r2SCAN on HSE06 geometries run on alpha-Al2O3 in R-3c, Ga on Al's site, charge +1, spin 1/2, about C1 symmetry, nucleus: O with 4 Al at 1.89 to 2.08 Å, 2.4 Å from the atom with the most spin finished: quadrupole coupling eQVzz/h of ¹⁷O = -3.28 MHz, net spin on the atom (in its Voronoi cell) = 0.285 electrons